Computed values

DFT-PBE gives a two-dimensional crystal of BiSbSe<sub>3</sub> (ε<sub>biax</sub> = +2.4% in plane) an average nearest-neighbor distance ⟨d<sub>NN</sub>⟩ of 2.904 Å, a thickness t measured between outermost atomic centres of 6.806 Å, a distance from selenium to the closest atom in its first coordination shell of 2.846 Å and a maximum first-shell bond length around selenium of 3.115 Å.
r2SCAN+D3(BJ) gives Mo<sub>2</sub>SSe<sub>3</sub> (space group Imm2) (under biaxial strain of +2% in the (010) plane, other dimensions fixed) an average nearest-neighbor distance ⟨d<sub>NN</sub>⟩ of 2.498 Å, a distance from sulfur to the closest atom in its first coordination shell of 2.418 Å and a maximum first-shell bond length around sulfur of 2.433 Å.
DFT-PBEsol predicts that magnesium scandium selenide (MgSc<sub>2</sub>Se<sub>4</sub>) (space group Fd-3m) (constrained to the MgSc<sub>2</sub>S<sub>4</sub> lattice) has an average nearest-neighbor distance ⟨d<sub>NN</sub>⟩ of 2.451 Å and a mean bond length between the Se site and its 4 nearest neighbours of 2.536 Å.
DFT (r2SCAN) gives a sheet of Hf2SnS3Se3 (-1.5% biaxial strain in its plane) an average nearest-neighbor distance ⟨d<sub>NN</sub>⟩ of 2.577 Å, a thickness t measured between outermost atomic centres of 3.385 Å, a distance from hafnium to the closest atom in its first coordination shell of 2.514 Å and a maximum first-shell bond length around hafnium of 2.663 Å.
DFT-PBEsol gives face-centered cubic aluminum (under uniaxial strain of +2% in the [111] direction, other dimensions fixed) an average nearest-neighbor distance ⟨d<sub>NN</sub>⟩ of 2.839 Å, a distance from aluminum to the closest atom in its first coordination shell of 2.839 Å and a maximum first-shell bond length around aluminum of 2.877 Å.
DFT-PBEsol gives orthorhombic potassium niobate ([100]–[010] shear strain: +2.25%) (remark: doubtful) an average nearest-neighbor distance ⟨d<sub>NN</sub>⟩ of 2.077 Å and a maximum first-shell bond length around potassium of 2.960 Å.
DFT-PBE predicts that VTaO<sub>4</sub> (space group Cmmm) (constrained to the TaNbO<sub>4</sub> lattice) has an average nearest-neighbor distance ⟨d<sub>NN</sub>⟩ of 2.018 Å and a mean bond length between the V site and its 6 nearest neighbours of 2.069 Å.
PBE+D3(BJ) gives HfF<sub>2</sub>I<sub>2</sub> (space group Cmmm) (under uniaxial strain of +1.6% in the [100] direction, other dimensions fixed) an average nearest-neighbor distance ⟨d<sub>NN</sub>⟩ of 2.340 Å, a distance from fluorine to the closest atom in its first coordination shell of 2.069 Å and a maximum first-shell bond length around fluorine of 2.104 Å.
DFT-PBEsol predicts that Cr<sub>4</sub>Na<sub>4</sub>PAs<sub>3</sub> (space group Pmm2) (under uniaxial strain of +2.4% in the [001] direction, other dimensions fixed) has an average nearest-neighbor distance ⟨d<sub>NN</sub>⟩ of 2.607 Å, a distance from sodium to the closest atom in its first coordination shell of 3.061 Å and a maximum first-shell bond length around sodium of 3.640 Å.
DFT-PBEsol predicts that Ga2Al2SnO8 (space group C2/m) (+2% biaxial strain in the (001) plane, other dimensions held) has an average nearest-neighbor distance ⟨d<sub>NN</sub>⟩ of 1.892 Å, a distance from aluminum to the closest atom in its first coordination shell of 1.903 Å and a maximum first-shell bond length around aluminum of 2.069 Å.
DFT-PBEsol predicts that AlGaS<sub>3</sub> (space group Cm) (constrained to the GaAlSe<sub>3</sub> lattice) has an average nearest-neighbor distance ⟨d<sub>NN</sub>⟩ of 2.375 Å and an average first-shell bond length around the S site of 2.477 Å.
DFT-PBE predicts that Cs2Ag2Br5I (space group Fmm2) (remark: doubtful) has an average nearest-neighbor distance ⟨d<sub>NN</sub>⟩ of 2.878 Å and an average first-shell bond length around the Ag site of 2.615 Å.
DFT (r2SCAN) gives Mo<sub>2</sub>W<sub>3</sub>Ta (space group Amm2) ([100]–[001] shear strain: +2.25%) an average nearest-neighbor distance ⟨d<sub>NN</sub>⟩ of 2.711 Å, a distance from tungsten to the closest atom in its first coordination shell of 2.697 Å and a maximum first-shell bond length around tungsten of 3.211 Å.
DFT-PBEsol predicts that Mo<sub>2</sub>W<sub>2</sub>Ta (space group Cm) ([010]–[100] shear strain: +1.12%) has an average nearest-neighbor distance ⟨d<sub>NN</sub>⟩ of 2.717 Å, a distance from tantalum to the closest atom in its first coordination shell of 2.737 Å and a maximum first-shell bond length around tantalum of 2.783 Å.
DFT-PBE predicts that HgMn<sub>4</sub>O<sub>8</sub> (space group C2/m) (constrained to the Mn<sub>4</sub>ZnO<sub>8</sub> lattice) has an average nearest-neighbor distance ⟨d<sub>NN</sub>⟩ of 1.941 Å and a mean bond length between the Hg site and its 6 nearest neighbours of 2.291 Å.
DFT (r2SCAN) gives Sn<sub>3</sub>Ag<sub>7</sub>Au<sub>2</sub> (space group Amm2) ([010]–[100] shear strain: +1.2%) an average nearest-neighbor distance ⟨d<sub>NN</sub>⟩ of 2.910 Å, a distance from tin to the closest atom in its first coordination shell of 3.040 Å and a maximum first-shell bond length around tin of 3.125 Å.
DFT (LDA) gives PbCsFBr<sub>2</sub> (space group P4/mmm) (under uniaxial strain of -2.25% in the [110] direction, other dimensions fixed) an average nearest-neighbor distance ⟨d<sub>NN</sub>⟩ of 2.840 Å, a distance from bromine to the closest atom in its first coordination shell of 2.919 Å and a maximum first-shell bond length around bromine of 2.919 Å.
DFT-PBEsol gives γ′-NiFe<sub>3</sub>N (under uniaxial strain of +1.5% in the [110] direction, other dimensions fixed) an average nearest-neighbor distance ⟨d<sub>NN</sub>⟩ of 2.025 Å, a distance from nickel to the closest atom in its first coordination shell of 2.638 Å and a maximum first-shell bond length around nickel of 2.677 Å.
DFT-PBEsol gives Ni<sub>4</sub>Ir<sub>4</sub>Ge<sub>3</sub>Si<sub>5</sub> (space group Pm) ([100]–[001] shear strain: +3.6%) an average nearest-neighbor distance ⟨d<sub>NN</sub>⟩ of 2.353 Å, a distance from nickel to the closest atom in its first coordination shell of 2.278 Å and a maximum first-shell bond length around nickel of 2.967 Å.
DFT-PBE gives NaSb (space group P4/mmm) (constrained to the NaBi lattice) an average nearest-neighbor distance ⟨d<sub>NN</sub>⟩ of 3.443 Å and a mean bond length between the Sb site and its 12 nearest neighbours of 3.453 Å.
DFT-PBE gives Ni<sub>2</sub>Pd<sub>2</sub>GeSi (space group P-6) ([0001]–[1-100] shear strain: +3.6%) an average nearest-neighbor distance ⟨d<sub>NN</sub>⟩ of 2.392 Å, a distance from germanium to the closest atom in its first coordination shell of 2.387 Å and a maximum first-shell bond length around germanium of 2.726 Å.
DFT-PBE gives Cu<sub>2</sub>Ag<sub>2</sub>OS (space group Cmm2) (under uniaxial strain of -3% in the [100] direction, other dimensions fixed) an average nearest-neighbor distance ⟨d<sub>NN</sub>⟩ of 1.976 Å, a distance from sulfur to the closest atom in its first coordination shell of 2.105 Å and a maximum first-shell bond length around sulfur of 2.336 Å.
rev-vdW-DF2 predicts that MnCl2 (space group C2/m) (+3% shear strain between [010] and [100]) has an average nearest-neighbor distance ⟨d<sub>NN</sub>⟩ of 2.505 Å, a distance from chlorine to the closest atom in its first coordination shell of 2.505 Å and a maximum first-shell bond length around chlorine of 2.539 Å.
DFT (r2SCAN) predicts that NiCo<sub>4</sub>Si<sub>10</sub> (space group Immm) (under biaxial strain of +1.6% in the (001) plane, other dimensions fixed) has an average nearest-neighbor distance ⟨d<sub>NN</sub>⟩ of 2.310 Å, a distance from cobalt to the closest atom in its first coordination shell of 2.300 Å and a maximum first-shell bond length around cobalt of 2.336 Å.
DFT-PBE predicts that Al<sub>3</sub>Ga<sub>3</sub>N<sub>5</sub>P (space group P3m1) (under uniaxial strain of +1% in the [1-100] direction, other dimensions fixed) has an average nearest-neighbor distance ⟨d<sub>NN</sub>⟩ of 1.980 Å, a distance from phosphorus to the closest atom in its first coordination shell of 2.228 Å and a maximum first-shell bond length around phosphorus of 2.397 Å.
DFT-PBEsol predicts that MnCdSSe (space group Cm) ([010]–[001] shear strain: +3.6%) has an average nearest-neighbor distance ⟨d<sub>NN</sub>⟩ of 2.423 Å, a distance from cadmium to the closest atom in its first coordination shell of 2.520 Å and a maximum first-shell bond length around cadmium of 2.637 Å.
DFT-PBE predicts that AlGa<sub>3</sub>N<sub>3</sub>Sb (space group P3m1) (constrained to the Ga<sub>3</sub>AlN<sub>3</sub>As lattice) has an average nearest-neighbor distance ⟨d<sub>NN</sub>⟩ of 2.045 Å and a mean bond length between the Sb site and its 4 nearest neighbours of 2.648 Å.
DFT-PBE predicts that TiSiC<sub>2</sub> (space group Cm) (under biaxial strain of +1.6% in the (001) plane, other dimensions fixed) has an average nearest-neighbor distance ⟨d<sub>NN</sub>⟩ of 1.951 Å, a distance from carbon to the closest atom in its first coordination shell of 1.883 Å and a maximum first-shell bond length around carbon of 2.112 Å.
DFT-PBEsol gives elpasolite CLLC ([001]–[110] shear strain: +0.75%) an average nearest-neighbor distance ⟨d<sub>NN</sub>⟩ of 2.808 Å, a distance from lanthanum to the closest atom in its first coordination shell of 2.741 Å and a maximum first-shell bond length around lanthanum of 2.741 Å.
DFT-PBE gives titanium hydride (TiH<sub>2</sub>) (space group I4/mmm) (constrained to the ZrH<sub>2</sub> lattice) an average nearest-neighbor distance ⟨d<sub>NN</sub>⟩ of 2.084 Å and a mean bond length between the Ti site and its 8 nearest neighbours of 2.084 Å.
DFT-PBEsol gives rutile SnO2 (space group P42/mnm) (+3.6% biaxial strain in the (001) plane, other dimensions held) an average nearest-neighbor distance ⟨d<sub>NN</sub>⟩ of 2.094 Å, a distance from oxygen to the closest atom in its first coordination shell of 2.094 Å and a maximum first-shell bond length around oxygen of 2.155 Å.
DFT-PBEsol gives barium monosilicide (BaSi) (space group Cmcm) (constrained to the BaGe lattice) an average nearest-neighbor distance ⟨d<sub>NN</sub>⟩ of 2.978 Å and a mean bond length between the Si site and its 2 nearest neighbours of 2.530 Å.